Calculated properties

According to GGA-PBEsol, tetragonal Fe3MoSi2 (P4/mmm, tetragonal) (under uniaxial strain of +1.6% in the [001] direction) has a lowest optical phonon frequency at Γ (imaginary shown as negative) of 141.1 cm-1.
According to r²SCAN, rhombohedral CdS (R3m, rhombohedral) (ε_biax = +2.25% in the (0001) plane, all other strains zero) has a lowest optical phonon frequency at Γ (imaginary shown as negative) of 31.65 cm-1.
At the PET-MAD-S 1.6 (machine-learned potential) level, MgCrO4 (P21/c) (on the lattice of MgMoO4) shows a lowest optical phonon frequency at Γ (imaginary shown as negative) of 42.47 cm-1.
According to GGA-PBEsol, tetragonal Ga2ZnCoLa (I-4m2, tetragonal) has a lowest optical phonon frequency at Γ (imaginary shown as negative) of 61.59 cm-1.
At the GGA-PBEsol level, L12 Ni3Ge (Pm-3m, cubic) (under uniaxial strain of +1.6% in the [111] direction) shows a lowest optical phonon frequency at Γ (imaginary shown as negative) of 160.5 cm-1.
At the GGA-PBEsol level, YCu4Si2 (I4/mmm) shows a lowest optical phonon frequency at Γ (imaginary shown as negative) of 42.03 cm-1.
According to r²SCAN, Sr4AsBiO (I4mm) (on the lattice of Sr4PBiO) has a lowest optical phonon frequency at Γ (imaginary shown as negative) of 63.09 cm-1, a mean clamped-ion dielectric constant of 7.348 and a polarization-averaged long-wavelength refractive index of 2.711.
According to PBEsol+D3(BJ), cubic CH4 (I-43m, cubic) has a lowest optical phonon frequency at Γ (imaginary shown as negative) of 153.6 cm-1.
According to GGA-PBEsol, cubic AgCaSrSb (F-43m, cubic) has a lowest optical phonon frequency at Γ (imaginary shown as negative) of 62.89 cm-1.
At the GGA-PBEsol level, rhombohedral AgBa2N (R3m, rhombohedral) shows a lowest optical phonon frequency at Γ (imaginary shown as negative) of 55.15 cm-1.
According to GGA-PBEsol, Ta2Zr2GeSi (P4mm) has a lowest optical phonon frequency at Γ (imaginary shown as negative) of 57.43 cm-1.
According to GGA-PBEsol, monoclinic Zn3BeS2Se2 (Pm, monoclinic) has a lowest optical phonon frequency at Γ (imaginary shown as negative) of 53.15 cm-1, a mean clamped-ion dielectric constant of 6.439 and a polarization-averaged long-wavelength refractive index of 2.538.
According to GGA-PBEsol, monoclinic Ge3SSeTe (Cm, monoclinic) has a lowest optical phonon frequency at Γ (imaginary shown as negative) of 59.61 cm-1, a mean phonon thermal conductivity κph at a temperature of 300 K of 1.461 W/m·K and a lattice thermal conductivity (κxx + κyy + κzz)/3 at 300 K with one isotope per element of 1.470 W/m·K.
In experiments on unstrained TiMgO3 (R-3), the thermal conductivity is 6.7 W/(m K) (ceramic, 298 K, 1.7% porosity). At the GGA-PBEsol level, ilmenite-type TiMgO3 (under uniaxial strain of -4.5% in the [0001] direction) shows a lowest optical phonon frequency at Γ (imaginary shown as negative) of 236.2 cm-1, a mean phonon thermal conductivity κph at a temperature of 300 K of 13.72 W/m·K, a lattice thermal conductivity perpendicular to the c axis at 300 K of 14.25 W/m·K, a lattice thermal conductivity in the c direction at 300 K of 12.67 W/m·K and a lattice thermal conductivity (κxx + κyy + κzz)/3 at 300 K with one isotope per element of 13.87 W/m·K.
In the lab, unstrained ZrO2 (phase not stated) shows an electronic permittivity of 4.8 (from refractive index squared) and a refractive index of 2.2 (mean index). According to r²SCAN, ferroelectric orthorhombic ZrO2 ((010) plane strained biaxially by +0.5%) has a lowest optical phonon frequency at Γ (imaginary shown as negative) of 120.3 cm-1, a mean clamped-ion dielectric constant of 5.032 and a polarization-averaged long-wavelength refractive index of 2.243.
According to SevenNet-l3i5 (machine-learned potential), tetragonal Au3V (I4/mmm, tetragonal) (remark: not the ground state; doubtful: it relaxed to a cell whose proportions differ from the given one's by over 8%) has a lowest optical phonon frequency at Γ (imaginary shown as negative) of 80.14 cm-1.
According to PET-OMat-S (machine-learned potential), Mn2GaSi (P4/mmm) (on the lattice of Mn2AlSi) has a lowest optical phonon frequency at Γ (imaginary shown as negative) of 157.4 cm-1.
According to GGA-PBEsol, trigonal Ca2SrTe3 (P-3m1, trigonal) has a lowest optical phonon frequency at Γ (imaginary shown as negative) of 69.05 cm-1, a mean clamped-ion dielectric constant of 6.725, a polarization-averaged long-wavelength refractive index of 2.593 and a birefringence n∥ − n⊥ relative to the optic axis of 0.004.
At the r²SCAN+D3(BJ) level, tetragonal NbTlNa2O4 (I-42m, tetragonal) shows a lowest optical phonon frequency at Γ (imaginary shown as negative) of 28.07 cm-1, a mean clamped-ion dielectric constant of 3.680, a polarization-averaged long-wavelength refractive index of 1.918 and a birefringence n∥ − n⊥ relative to the optic axis of -0.008.
At the GGA-PBEsol level, Hf4AgCu (P4/mmm) shows a lowest optical phonon frequency at Γ (imaginary shown as negative) of 56.69 cm-1, an ab-plane electron-phonon resistivity at 300 K of 34.94 uOhm cm, an e-ph resistivity at 300 K (I ∥ c) of 43.27 uOhm cm, an electron-phonon coupling constant λ of 0.349 and a mean free path le of conduction electrons at 300 K of 6.574 nm.
At the PET-OMAD-S (machine-learned potential) level, tetragonal VAs (I41md, tetragonal) shows a lowest optical phonon frequency at Γ (imaginary shown as negative) of 163.8 cm-1.
According to GGA-PBEsol, rhombohedral AlIn3ScN5 (R3m, rhombohedral) (under uniaxial strain of +3% in the [1-100] direction) has a lowest optical phonon frequency at Γ (imaginary shown as negative) of 52.65 cm-1.
According to rev-vdW-DF2, trigonal AsSCl (P3m1, trigonal) (at the lattice parameters of SbSCl) has a lowest optical phonon frequency at Γ (imaginary shown as negative) of -26.61 cm-1.
According to rVV10, Mg2BrI3 (Pm) has a lowest optical phonon frequency at Γ (imaginary shown as negative) of 61.06 cm-1.